First-principles data

* amorphous InGaZnO4 (cooled at 3 K/ps), In atom (neighbours O at 2.11, 2.12, 2.14, 2.19, 2.23 and 2.52 Å; nearest metal Zn at 3.21 Å; 2.56 Å from the defect) at interstitial H (charge 0; as H on metal; nearest metals Zn at 1.8 Å, Zn at 2.1 Å, In at 2.6 Å, Zn at 2.8 Å and In at 3.1 Å): LAK on r2SCAN geometries (remark: a learned potential made the glass; the structure isn't a minimum in HSE06; this form is never the stable one in HSE06) s-channel spin population in the atom's projector augmented-wave sphere -0.003 electrons, on-site p spin magnetisation within the PAW radius -0.004 electrons, d component of the site-projected spin magnetisation (PAW sphere) -0.001 electrons